Compound  Space group  System  Functional  Surface energy σ [J m⁻²]
ZrHf2C2N(11-20)  P-3m1  slab thickness = 8.1 Å  PBEsol  3.50